DFT results

hexagonal AuCaAs in No. 194, -1% biaxial strain in the (10-10) plane by DFT-PBEsol (remark: without LO-TO splitting) => highest-frequency Γ mode without LO–TO splitting 221 cm⁻¹
hexagonal Ir₆ScBaSi₄ in No. 191 by PET-OMat-S (machine-learned potential) => ΔHf -0.7 eV atom⁻¹
monoclinic Si₅C₃ in No. 8, +2.25% shear strain between [001] and [010] by DFT (r2SCAN) => electronic density of states near the Fermi level (within about 0.2 eV) 0.100 states/eV per atom, strain energy per atom 2.665 meV atom⁻¹, shearing stress (τ) 3.055 GPa
trigonal SnSiGe₂ in No. 156 by DFT-PBEsol => lattice parameter along the a axis 4.107 angstrom, c-axis length 13.61 angstrom, crystallographic density Dx 4.878 g/cm³, avg. NN distance rNN 2.485 angstrom
B2 AgMg, at 8 GPa by DFT-PBE => electronic density of states near the Fermi level (within about 0.2 eV) 0.258 states/eV per atom, mean magnitude of the group velocity on the Fermi surface 13.49 10⁵ m/s
CuPt-ordered GaInSb₂, at 1 GPa by B3LYP => calculated energy gap 0.5 eV [experimental value: Ga0.5In0.5Sb (alloy, F-43m) at ambient pressure: band gap 0.34 eV]
beta-hafnium nitride iodide by r2SCAN+rVV10 => V/N 21 A^3/atom
Zn5S3Se2 in R3m, +1.5% shear strain between [11-20] and [1-100] by DFT (LDA) => CBM effective mass 0.14 mₑ
orthorhombic Na₆Cl₅Br in No. 65 by SevenNet-l3i5 (machine-learned potential) => ΔHf -1.8 eV atom⁻¹
trigonal InHgPt in No. 156, P3m1 order with 33% unlike pairs by DFT (r2SCAN) => V/N 22 A^3/atom
CuPt-ordered Ga₂SbAs in No. 160 by DFT-PBEsol => crystallographic density Dx 5.386 g/cm³, avg. NN distance rNN 2.513 angstrom, lattice parameter along the a axis 4.175 angstrom, c-axis length 20.59 angstrom, mean distance d_avg of the 4 nearest atoms from the Sb site 2.610 angstrom
perovskite rubidium manganese trifluoride, -1% biaxial strain in the (001) plane by DFT-PBEsol => CBM effective mass 0.47 mₑ
K2Sr3La2O7 in Immm, -1.2% uniaxial strain along [100] by DFT-PBEsol => V/N 18 A^3/atom
rhombohedral Sb₃GaAs₄ in No. 160 by DFT (r2SCAN) => ΔHf 0.0 eV atom⁻¹
cubic Al₂RuTi in No. 225, at 4.5 GPa by DFT-PBEsol (remark: doubtful) => magnetization M 0.1 μB/atom
hexagonal PbHgAu₂ in No. 187, at 0.5 GPa by rSCAN => electronic density of states near the Fermi level (within about 0.4 eV) 0.339 states/eV per atom
hexagonal ReSSe in No. 187 by r2SCAN+rVV10 => electronic density of states near the Fermi level (within about 0.2 eV) 0.804 states/eV per atom
orthorhombic Al₂NiRu in No. 65 by DFT-PBEsol => longest center-to-vertex distance in the Ni coordination polyhedron 3.025 angstrom
orthorhombic Ni₂CoB₃ in No. 63 by DFT (r2SCAN) => ΔHf -0.3 eV atom⁻¹
tetragonal Bi₂AlGa in No. 115, +4.5% shear strain between [100] and [001] by DFT-PBE (remark: without LO-TO splitting) => highest-frequency Γ mode without LO–TO splitting 272 cm⁻¹
orthorhombic CrLiNaO₄ in No. 63, +4.5% shear strain between [001] and [100] by PET-OMat-S (machine-learned potential) => strain energy per atom 2.059 meV atom⁻¹, shearing stress (τ) 1.102 GPa
Pb2NbTiO6 in P4mm by MACE-MPA-0 (machine-learned potential) => lowest optical-branch frequency at the BZ center (negative for an imaginary mode) 38.39 cm⁻¹
thortveitite (scandium disilicate) in No. 12, +2% biaxial strain in the (001) plane, other dimensions held by DFT-PBEsol => CBM effective mass 2.00 mₑ
orthorhombic SnTiBa₂O₆ in No. 25, -0.8% uniaxial strain along [001] by DFT (r2SCAN) (remark: doubtful) => harmonic mean of the directional hole effective masses 1.150 mₑ